rhombohedral ordered Ga0.5Al0.5Sb (#160) (at 4 GPa) was studied in HSE12s, where its computed electronic band gap equals 1.32 eV. monoclinic ordered Mg0.4Zn0.6O (#8) (using the Cd2Zn3O5 cell parameters) was studied in r2SCAN0, where its computed electronic band gap equals 3.96 eV. Measurements on Mg0.4Zn0.6O (alloy, wurtzite, P63mc) find an optical gap of 4.35 eV (film, 298 K, direct-gap plot, excitonic edge, barrier layer, optical transmittance).